- Pca2₁ ZrO2, epitaxially strained to the (111) plane of the polar phase at +3% biaxial strain, in its own lowest-energy orientation: r2SCAN+rVV10 (remark: not checked against measurements) energy relative to the polar Pca21 film 0.0 meV per formula unit